## BaTiO3(11-20) [R3m]/ScAlN2(110) [Pmc2_1] [wurtzite (10-10)] interface
r²SCAN+rVV10 results
work of separation: 1.64 J m⁻²
shortest interatomic distance across the interface: 1.88 angstrom
potential step due to the interface dipole: 0.04 eV

## P21/c MoO2(010) on P63/mmc MoTe2(0001)
r²SCAN+rVV10 results
remark: this method failed a lab check: work of separation
work of separation: 0.29 J m⁻²